{"compound": "Mn2Al5", "space_group": "P63/mmc", "system": "(21-32) surface", "method": "r2SCAN", "surface energy [J/m2]": 1.56}
{"compound": "BaZnOS (barium zinc oxysulfide)", "space_group": "Cmcm", "method": "AFQMC on cohesion (against r²SCAN+rVV10)", "correction by AFQMC to the cohesive energy [eV per atom]": -0.22}
{"compound": "HfVO4", "space_group": "P2/c", "method": "HSE06", "computed least direct gap [eV]": 2.93, "density [g/cm³]": 7.95, "energy above competing phases [meV/atom]": 22}
{"compound": "(30-2) Hg2Cd2ZnTe5 surface", "space_group": "Cm", "method": "r²SCAN+rVV10", "surface energy [J/m2]": 0.34}
{"compound": "Pt3Se4", "space_group": "R-3m", "method": "rev-vdW-DF2", "net magnetic moment [μB/atom]": 0.00}
{"compound": "BaSr3SbAsO", "space_group": "I4mm", "method": "HSE06", "computed band gap [eV]": 1.40}
{"compound": "MnSn2 (manganese distannide)", "space_group": "I4/mcm", "method": "r²SCAN with spin-orbit coupling, self-consistent", "self-consistent anisotropy constant K in r2SCAN [MJ/m³]": -0.986, "self-consistent anisotropy energy per magnetic atom in r2SCAN [meV]": -0.391}
{"compound": "Co2V2O7", "space_group": "P21/c", "method": "r²SCAN+U", "formation energy [eV/atom]": -2.01}